Calculated properties

At the DD-PBE0 on HSE06 geometries level, Al on Si's site next to Sn on Si's site in α-quartz SiO2 (space group P3221) (charge +1, spin 1, about C1 symmetry, nucleus: Si with 4 O at 1.59 to 1.68 Å, 4.39 Å from the atom with the most spin) (remark: HSE06, which gave the structure, may spread the hole too far; the isotropic part lacks core polarization) shows an isotropic hyperfine interaction with the ²⁹Si nucleus of 15.1 MHz and an axial component b of the ²⁹Si hyperfine tensor (A∥ = a + 2b) of -0.43 MHz.
At the LAK on r2SCAN geometries level, an O atom (bonded to 2 In and 2 Zn; 3.85 Å from the defect) at interstitial H (charge -1; as a hydroxyl; nearest metals Zn at 2.3 Å, Zn at 2.4 Å, In at 2.8 Å, Zn at 3.0 Å and In at 3.0 Å) in amorphous In-Zn oxide (In:Zn = 1:2) (remark: such values missed their lab check; a learned potential made the glass; it may ionize in a larger cell; metals trap two of the electrons, and in HSE06 such forms are almost never as stable as charge +1) shows a ¹⁷O NMR quadrupolar coupling parameter C_Q of 2.88 MHz.
According to DFT (r2SCAN), Pca2₁ ZrO₂ with Sc on 9.38% and V on 9.38% of the cation sites (stress-free, one quasi-random Zr26Sc3V3O64 cell, uniform polarization reversal through the tetragonal structure) (remark: not checked against measurements) has an energy difference between the reversed and initial states at fixed dopant positions of -1.0 meV per formula unit and a P_s = ΔP/2 along the c axis of 40.7 μC/cm².
At the HSE06 ΔSCF on r2SCAN+rVV10 geometries level, a C atom (in C4HF6; bonded to 2 F and C) of reacted hexafluorobutadiene (turned into C4HF6 (with H from the slab, on Hf and O)) on hydroxylated m-HfO₂(001) at a bridging OH coverage of 7.6 nm⁻² (coverage 0.95 per nm²) (remark: not checked against measurements; other products may be lower; less sure, as electrons probably drifted into a level that the hole pulls down) shows a C 1s BE shift (reference: C attached to C and 2 F in C₄F₆ vapor) of -0.63 eV.
According to hybrid DFT (HSE06), a Mn interstitial in monoclinic tungstia (WO₃) (space group #14) (with the pure elements as reservoirs) (remark: a lower state may be missing; a hybrid suits this metal reservoir poorly; not checked against measurements) has a formation energy with the Fermi level at midgap of -4.75 eV, an energetically most favorable charge state, Fermi level halfway between VBM and CBM of 2 e, an E_f(q = +4, E_F = E_VBM) of -10.65 eV, an E_f(q = +3, E_F = E_VBM) of -9.41 eV, an E_f(q = +2, E_F = E_VBM) of -7.92 eV and an E_f(q = +1, E_F = E_VBM) of -4.78 eV.
At the harmonic transition-state theory on optB88-vdW//rev-vdW-DF2 level, cleavage of Si₂H₆* into SiH₃SiH₂* + H* on a NbSi₂(101̄2) slab terminated by Si and pre-covered by 7.8 CH₃ per nm² (1.53 nm² cell) (remark: the same calculation in rev-vdW-DF2 missed its lab check on clean surfaces' barriers; the surface itself rearranges; the layer rearranges into a higher form than its reference, and a lower one may exist; may include a further rebuilding of the surface; any barrier to entering the layer is left out; only an estimate, as no saddle converged) shows a log10 of the probability of reaction per impinging gas molecule at 300 °C, provided the layer does not block it of -4.6.
According to r2SCAN+rVV10, a surface Mo atom (bonded to 10 Mo, and to S of the adsorbate; level with the adsorbate-free surface's top heavy atom; one of 4 alike) beside adsorbed atomic S on adsorbate-free Mo (110) facet (coverage 0.89 per nm²) has a d_min(Mo–Mo) of 2.65 Å, a largest bond length d(Mo–Mo) of 3.34 Å and a molybdenum–sulfur bond distance to the adsorbate of 2.39 Å.
According to HSE06 ΔSCF, an O atom (bonded to 2 Ga at 1.82 Å and 1 Zn at 1.92 Å; 3.0 Å from the defect's centre; 2.5 Å into the amorphous InGaZnO4 from the interface) at an O vacancy with added S (charge 0; 2.6 Å into the amorphous InGaZnO4 from the interface) in a stack of a-Al₂O₃ on a-InGaZnO₄ (remark: atoms' shifts narrowly missed their lab check; one small model of the interface) has an O 1s binding energy shift relative to the average inside the defect-free amorphous InGaZnO₄ of 0.35 eV.
According to LC-ωPBE-D3(BJ)/SMD//B3LYP-D4, the aqueous etch step in which OH⁻ breaks the Si-O bond of the Zr-silicate cluster SiF₃-OZr(OH)₃ (3 further explicit waters, etchant at 1 mol/L, associative path) (remark: this method missed its lab check; the change with temperature is unreliable; the metal has fewer neighbors than in many solids, so may react far more easily than its film; the metal may hold too few waters; forms with a further bridge, which can be much lower, were left out) has a log10(k_Eyring/s⁻¹) per bond at 80 °C with 1 mol/L etchant of 6.1.
At the hybrid DFT (HSE06) level, a substitutional Au impurity at the Ga site in monoclinic ordered Ga₀.₁₂₅Al₀.₈₇₅N (space group #8) (an ordered alloy) shows an E_ZPL (hole capture, initial charge -2) of 2.62 eV, a Franck–Condon shift for hole capture at charge -2 of 0.53 eV, a mean phonon energy ħω for hole capture at q = -2 of 74 meV, a lower limit on the Huang–Rhys factor for hole capture by a center of charge -2 of 7.1, a classical hole capture barrier (q = -2) of 2.05 eV and a peak emission energy E_em for hole capture at charge -2 (if radiative) of 2.09 eV.
At the DD-r2SCAN level, a substitutional Ge impurity at the Al site complexed with an Al vacancy defect in sapphire (aluminum(III) oxide) (in its lowest form at each charge) (remark: the supercell may bias an open shell's anisotropy; not checked against measurements) shows a min eig(P_ij), elastic dipole tensor, q = -1, E_F − E_VBM = 0 (positive for expansion) of 3.8 eV, a middle eigenvalue of the elastic dipole tensor, charge state -1, E_F at the valence band maximum (positive for lattice expansion) of 7.3 eV and a largest principal elastic dipole component, q = -1, Fermi level referenced to and set at the VBM (positive sign for lattice dilation) of 9.6 eV.
According to r2SCAN+rVV10, the etch step (*Ge)2(*GeF)SiF + F(g) → (*Ge)(*GeF)SiF2 + *Ge• (F• breaking the Si-Ge back bond, from the Si side) on Si₀.₅Ge₀.₅(100)-(2×1) slab with every dimer atom bonded to a single F (at a site where one Si atom starts bonded to F at 1.59, Ge at 2.38, Ge at 2.39, Ge at 2.46 Å, 1.22 nm² cell) (remark: its electronic state is in doubt; one random arrangement of the alloy) has a length of the newly formed Si-F bond in the product of 1.58 Å.
At the HISS level, a substitutional Li impurity at the Ga site complexed with an O vacancy defect in monoclinic gallium sesquioxide (on the Ga site with 4 O neighbours at a mean 1.84 Å and the O site with 3 Ga neighbours at a mean 1.91 Å, net spin 2 μB at charge +2 and 1 μB at charge +1) (remark: such values missed their lab check) shows a vertical emission energy for radiative electron capture at charge state +2 of 2.64 eV.
At the B3LYP-D4/C-PCM level, Si–N bond cleavage in Si(NH₂)₂F-N(SiH₃)₂ (a silicon nitride cluster model) by OH⁻ with N(CH₃)₄⁺ in aqueous solution (3 further explicit waters, etchant at 1 mol/L, its parts already together, associative path) (remark: this method missed its lab check; ωB97M-V's Si-N barriers are far below those from measured etch rates) shows a free-energy increase ΔG at 25 °C between the two states identified by ωB97M-V as setting the barrier of 52.9 kJ mol⁻¹.
According to HSE06 ΔSCF on r2SCAN+rVV10 geometries, a surface Si atom (bonded to 3 Si, and to O of the adsorbate; 1.8 Å below the adsorbate-free surface's top heavy atom) beside reacted Ti(OMe)4 (turned into C4H12ClO4Ti (with Cl from the slab, on Si)) on Si(100)-(2×1), with one Cl on each dimer atom (coverage 0.85 per nm²) (remark: its lab check passed, but had no case like this; other products may be lower) has an E_B(Si 2p3/2) (adsorbate-free surface E_vac = 0, calibrated to one experimental line) of 106.10 eV and a Si 2p3/2 CLS relative to the substrate component of 1.03 eV.
According to r2SCAN+rVV10, the reaction N-Ta(NtBu)(NEt2)2* + H → N-Ta(NtBu)(NEt2)* + HNEt2 (ligand's removal by a hydrogen atom; following N-H* + Ta(NtBu)(NEt2)3 → N-Ta(NtBu)(NEt2)2* + HNEt2; the grafted Ta is bonded to one N of the surface) on θ-TaN(0001) capped by a complete NH layer in place of the next N plane (0.89 nm² cell) has a ZPE contribution to the surface reaction barrier E_a, referenced to the adsorbed reactant of -0.05 eV.
At the DFT (r2SCAN) level, a regular Si–O bond near the interface of orthorhombic-phase Hf₀.₅Zr₀.₅O₂(100) on amorphous SiO₂ (0.6 Å into the amorphous SiO2 from interface 1, total charge 0, reaction: among the atoms of Si-O + NH3, a step that breaks Hf-O, Hf-O and N-H and forms Hf-O and O-H) (remark: one path at one site in one model; a more direct path may be much lower; not checked against measurements) shows a saddle-point energy relative to the neutral site and NH₃ at infinite separation of 1.16 eV.
According to PBE0-D3(BJ)/SMD//B3LYP-D4, the aqueous reaction HF + C2H8O2Si2 (SMILES O[Si]1(O)C[SiH2]C1) → SiF(OH)2(CH2SiH2CH3) (undissociated molecules at 1 mol/L in pure water, no explicit solvent) (remark: checked against only a few measurements; the continuum hydrates HF too weakly) has a reaction free energy at 25 °C of -182.4 kJ mol⁻¹.
According to DFT (r2SCAN), a substitutional Ga impurity at the Mg site complexed with a substitutional Li impurity at the Mg site in rock-salt magnesium monoxide (in its lowest form at each charge) (remark: the pair may not be bound; not checked against measurements) has a defect relaxation volume in charge state -2 at E_F = E_VBM of 15.9 Å^3, a defect relaxation volume in charge state -2 at E_F = E_CBM of -3.7 Å^3, a minimum dE_f/dε over defect orientations for biaxial tensile strain in the (001) plane, q = -2, E_F at the VBM of -230 meV/%, a max. slope of formation energy vs. (001) biaxial tensile strain across orientational variants of the defect, q = -2, E_F = VBM of -228 meV/%, a strain derivative of the defect formation energy for uniaxial stress along [110] (tensile strain positive), charge state -2, E_F at the VBM, minimum over defect orientations of -116 meV/% and a formation energy change per unit tensile strain under [110] uniaxial stress, highest value over orientations, q = -2, E_F at the valence band maximum of -100 meV/%.
According to G0W0@ωB97X-D3(BJ)//ωB97X-D3(BJ), gaseous W(CO)4(OH2) (name: aquatetracarbonyltungsten) (remark: not checked against measurements) has a negative of the energy of occupied level 7 relative to vacuum, counted from the highest, degenerate levels grouped of 14.5 eV, a negative of the energy of occupied level 8 relative to vacuum, counted from the highest, degenerate levels grouped of 15.3 eV, a negative of the energy of occupied level 9 relative to vacuum, counted from the highest, degenerate levels grouped of 15.6 eV, a negative of the energy of occupied level 10 relative to vacuum, counted from the highest, degenerate levels grouped of 17.6 eV, a negative of the energy of occupied level 11 relative to vacuum, counted from the highest, degenerate levels grouped of 18.2 eV and a negative of the energy of occupied level 12 relative to vacuum, counted from the highest, degenerate levels grouped of 18.2 eV.
According to HSE06 ΔSCF on r2SCAN geometries, an In atom (neighbours O at 2.13, 2.18, 2.22, 2.40 and 2.44 Å; H at 1.81 Å; nearest metal In at 3.05 Å; 1.81 Å from the defect) at interstitial H (charge -1; as H on metal; nearest metals In at 1.8 Å, In at 2.0 Å, In at 2.9 Å, In at 3.1 Å and In at 3.1 Å) in amorphous In₂O₃ (remark: not checked against measurements; a learned potential made the glass; usually not the lowest form at this charge; includes a lasting rearrangement of the glass; without the cell's charged background, about 0.2 eV higher per unit of positive charge) has an E_B(In 3d) − ⟨E_B(In 3d, defect-free film)⟩ of 0.16 eV.
At the RPBE//r2SCAN+rVV10 level, the reaction HBr(g) → HBr(surface, split or whole) on initially bare β-Si3N4(10-10), after adsorbing 1.5 HBr per nm² (1.32 nm² cell) (remark: not checked against measurements; a rebuilt layer, which a real surface needn't reach) shows a mean energy of reaction for building up this coverage from zero of -3.67 eV and a coverage-averaged reaction energy, 0.8 nm⁻² → this coverage of -3.77 eV.
According to rev-vdW-DF2, the band of the rock of CH3 bonded to Si and W (the lower in wavenumber of 2 such; 3 modes per cell) at the reacting site after the step SiMe3(NMe2) → SiMe3* + NMe2* on bare W(110) (1.1 nm² cell) (remark: not checked against measurements; the product may have lower forms) has an infrared intensity I_⊥ (per cell, field perpendicular to the surface plane) of 0.2 km/mol.
According to RPBE on rescaled r2SCAN geometries, a self-supporting film (orientation (101̄1), thickness 0.63 nm) of hexagonal rhenium (Re) (space group #194) (6 atomic layers, both faces Re-terminated and cut 0.35 Å above the next layer, 300 K, current along [1-210]) (remark: not checked against measurements) has a width-normalized ballistic conductance at ΔE_F = -0.2 eV of 10.1 G₀/nm, a width-normalized ballistic conductance at ΔE_F = -0.1 eV of 10.7 G₀/nm, a width-normalized ballistic conductance at ΔE_F = +0.1 eV of 11.2 G₀/nm and a width-normalized ballistic conductance at ΔE_F = +0.2 eV of 12.1 G₀/nm.
According to LAK ΔSCF on r2SCAN geometries, an O atom (bonded to 1 Ti at 1.95 Å and 3 Hf at 2.03 to 2.70 Å; 2.8 Å from the defect's centre; 1.9 Å into the amorphous HfO2 from the electrode's outer plane) at interstitial N (0.3 Å outside the electrode's outer plane) in a stack of amorphous HfO2 between Ti3AlC(001) electrodes (remark: atoms' shifts narrowly missed their lab check; one small model of the interface; the stack's own moments are left out) has a ΔBE (O 1s, same atom, with defect minus without) of -0.21 eV.
At the hybrid DFT (HSE06) level, a substitutional Ce impurity at the In site in cubic ordered In₀.₂₅Al₀.₇₅P (space group #215) (an ordered alloy) (remark: a charge may not be stable; not checked against measurements) shows a maximum stable charge state, q_max of 1 e and a lowest stable charge state q of 0.00 e.
At the r2SCAN+rVV10 level, an adatom of Ni on the Se face on free-standing monolayer WSSe (Janus 2H) shows a ground-state charge for electron chemical potential at midgap of 0.00 e.
According to hybrid DFT (HSE06), a substitutional B impurity at the Se site in orthorhombic diantimony triselenide (on the 4c site with 5 Sb neighbours at a mean 3.00 Å) (remark: an unsure finite-size correction) has a (3+/5+) thermodynamic transition level above the valence band edge of 0.37 eV and a (3+/5+) thermodynamic transition level below the conduction band edge of 1.07 eV.
According to LAK on r2SCAN geometries, bulk ZnSe (F-43m) in which 3.12% of the selenium sites are occupied by bromine (impurity density 6.9×10²⁰ cm⁻³) (periodic array of neutral dopants, at the undoped r2SCAN lattice, no spin-orbit coupling) (remark: not checked against measurements) has a cell volume times rms matrix element of the dopant potential between conduction states separated by 0.55 Å⁻¹ and lying 1.38 eV from the band edge of 32 eV Å³.
According to HSE06 on r2SCAN geometries, an O atom (bonded to 1 In and 3 Zn; 3.15 Å from the defect) at interstitial H (charge +1; as a hydroxyl; nearest metals Zn at 2.5 Å, Zn at 2.5 Å, Zn at 2.5 Å, In at 2.7 Å and In at 2.8 Å) in a-InZnO (In:Zn = 1:1) (remark: such values missed their lab check; a learned potential made the glass; includes a lasting rearrangement of the glass) has a ¹⁷O NMR quadrupolar coupling parameter C_Q of -2.14 MHz.
At the rev-vdW-DF2 level, N₂O* → N₂* + O* on Pt(111) shows a length of the breaking N-O bond in the transition state of 1.65 Å, a ν_imag of the transition state (magnitude, slab frozen) of 496 1/cm, a net Bader charge of the adsorbate at the transition state of -0.59 e and a zero-point energy contribution to the forward activation barrier of -0.07 eV.
According to r2SCAN+rVV10 in VASP, PH₃ adsorbed on the hydroxylated monoclinic ZrO₂ (001) surface (7.5 bridging OH/nm²) (coverage 0.93 per nm², intact) (remark: not checked against measurements) has a binding energy to the surface (negative if bound) of -0.53 eV.